Calculated properties

Crystal & Symmetry & Functional & Result \\
\hline
RuIr2Si2 & P-3m1 & GGA-PBEsol & elastic stiffness constant C$_{33}$ 321.9 GPa; elastic stiffness constant C$_{44}$ 128.0 GPa; unscreened plasma energy averaged over polarisation directions 6.145 eV; ħω_p,ab 6.629 eV; Drude plasma energy ħω_p along the c axis 5.040 eV; orientationally averaged ρλ figure of merit 9.284 10⁻¹⁶ Ω m² \\
InPO$_{4}$ & I$\bar{4}$ & GGA-PBEsol & elastic stiffness constant C$_{33}$ 25.35 GPa; elastic stiffness constant C$_{44}$ 9.28 GPa; ν$_{VRH}$ 0.292; polycrystalline longitudinal sound velocity 2.933 km s⁻¹; S-wave velocity of the polycrystalline material 1.591 km s⁻¹; Debye characteristic temperature from elastic data 204.7 K \\
SrAgAuGe$_{2}$ (strontium silver gold germanide) & I$\bar{4}$m2 & GGA-PBEsol & elastic stiffness constant C$_{33}$ 129.1 GPa; elastic stiffness constant C$_{44}$ 39.27 GPa; ν$_{VRH}$ 0.308; polycrystalline longitudinal sound velocity 3.783 km s⁻¹; S-wave velocity of the polycrystalline material 1.993 km s⁻¹; Debye characteristic temperature from elastic data 241.1 K \\
intermetallic YCuMg$_{5}$ & P4/mmm & HSE & elastic stiffness constant C$_{33}$ 79.94 GPa; elastic stiffness constant C$_{44}$ 32.37 GPa; ν$_{VRH}$ 0.262 \\
intermetallic LaCoAl$_{6}$ & P4/mmm & GGA-PBEsol & elastic stiffness constant C$_{33}$ 165.5 GPa; elastic stiffness constant C$_{44}$ 57.17 GPa; ν$_{VRH}$ 0.242; polycrystalline longitudinal sound velocity 6.401 km s⁻¹; S-wave velocity of the polycrystalline material 3.732 km s⁻¹; Debye characteristic temperature from elastic data 468.1 K \\
Pt4S7Te & R3m & GGA-PBEsol & elastic stiffness constant C$_{33}$ 99.75 GPa; elastic stiffness constant C$_{44}$ 23.81 GPa; ν$_{VRH}$ 0.293; polycrystalline longitudinal sound velocity 3.424 km s⁻¹; S-wave velocity of the polycrystalline material 1.854 km s⁻¹; Debye characteristic temperature from elastic data 221.6 K \\
ordered In$_{0.5}$Ga$_{0.25}$Al$_{0.25}$P & P$\bar{4}$m2 & r²SCAN & elastic stiffness constant C$_{33}$ 116.3 GPa; elastic stiffness constant C$_{44}$ 55.64 GPa; ν$_{VRH}$ 0.268; empirically predicted hardness H$_{V}$ 6.477 GPa; polycrystalline longitudinal sound velocity 5.758 km s⁻¹; S-wave velocity of the polycrystalline material 3.241 km s⁻¹ \\
intermetallic Zr$_{3}$PdCu$_{2}$Al$_{3}$ & P$\bar{6}$2m & GGA-PBEsol & elastic stiffness constant C$_{33}$ 203.7 GPa; elastic stiffness constant C$_{44}$ 99.05 GPa; ν$_{VRH}$ 0.275; polycrystalline longitudinal sound velocity 6.004 km s⁻¹; S-wave velocity of the polycrystalline material 3.347 km s⁻¹; Debye characteristic temperature from elastic data 435.1 K \\
IrAlF6 & R-3 & GGA-PBEsol & elastic stiffness constant C$_{33}$ 109.1 GPa; elastic stiffness constant C$_{44}$ 73.41 GPa; ν$_{VRH}$ 0.167; polycrystalline longitudinal sound velocity 4.090 km s⁻¹; S-wave velocity of the polycrystalline material 2.587 km s⁻¹; Debye characteristic temperature from elastic data 376.1 K \\
intermetallic WVPd$_{4}$ & P4/mmm & GGA-PBEsol & elastic stiffness constant C$_{33}$ 324.6 GPa; elastic stiffness constant C$_{44}$ 117.1 GPa; unscreened plasma energy averaged over polarisation directions 5.995 eV; ħω_p,ab 6.638 eV; Drude plasma energy ħω_p along the c axis 4.440 eV; orientationally averaged ρλ figure of merit 7.272 10⁻¹⁶ Ω m² \\
intermetallic Y$_{3}$PdAg$_{2}$ & P$\bar{3}$m1 & GGA-PBEsol & elastic stiffness constant C$_{33}$ 135.2 GPa; elastic stiffness constant C$_{44}$ 30.51 GPa; ν$_{VRH}$ 0.330; polycrystalline longitudinal sound velocity 4.162 km s⁻¹; S-wave velocity of the polycrystalline material 2.099 km s⁻¹; Debye characteristic temperature from elastic data 249.3 K \\
Ba2Ag & I4/mcm & HSE & elastic stiffness constant C$_{33}$ 26.56 GPa; elastic stiffness constant C$_{44}$ 4.13 GPa; ν$_{VRH}$ 0.293; polycrystalline longitudinal sound velocity 2.213 km s⁻¹; S-wave velocity of the polycrystalline material 1.197 km s⁻¹; Debye characteristic temperature from elastic data 111.0 K \\
BaSrAsI & R3m & HISS & elastic stiffness constant C$_{33}$ 40.47 GPa; elastic stiffness constant C$_{44}$ 15.70 GPa; ν$_{VRH}$ 0.252; polycrystalline longitudinal sound velocity 3.276 km s⁻¹; S-wave velocity of the polycrystalline material 1.888 km s⁻¹; Debye characteristic temperature from elastic data 184.1 K \\
ordered Mg$_{0.5}$Zn$_{0.5}$S$_{0.75}$Te$_{0.25}$ & R3m & GGA-PBEsol & elastic stiffness constant C$_{33}$ 109.7 GPa; elastic stiffness constant C$_{44}$ 9.26 GPa; ν$_{VRH}$ 0.361; polycrystalline longitudinal sound velocity 4.698 km s⁻¹; S-wave velocity of the polycrystalline material 2.188 km s⁻¹; Debye characteristic temperature from elastic data 257.8 K \\
Cs2CdCl2Br2 & I4/mmm & WC & elastic stiffness constant C$_{33}$ 29.13 GPa; elastic stiffness constant C$_{44}$ 2.57 GPa; ν$_{VRH}$ 0.329; polycrystalline longitudinal sound velocity 2.521 km s⁻¹; S-wave velocity of the polycrystalline material 1.272 km s⁻¹; Debye characteristic temperature from elastic data 129.7 K \\
Ti2SnSe6 & P-3m1 & HSE06+D3(BJ) & elastic stiffness constant C$_{33}$ 55.94 GPa; elastic stiffness constant C$_{44}$ 17.67 GPa; ν$_{VRH}$ 0.224 \\